Calculated properties

NaBa2La5Zn16Al8 in P4/mmm | r2SCAN+rVV10 | B_0: 41 GPa
ordered K2Se0.5S0.5 in P4/mmm | HSE06 | formation energy from the elements: -1.17 eV atom⁻¹
Ac2IrN3 in Immm, (110) surface | r2SCAN+rVV10 | surface formation energy: 1.36 J m-2
ordered Zr0.5Ti0.5Se2 in P2/m | r2SCAN+rVV10 | net magnetic moment μ: 0.00 μ_B/atom